First-principles data

monoclinic ordered BeSiAs<sub>0.5</sub>P<sub>1.5</sub> (space group C2) by r2SCAN+rVV10 => volumetric mass density 2.93 g/cm^3, energy relative to the most stable decomposition products 4 meV per atom, E<sub>coh</sub> 4.30 eV per atom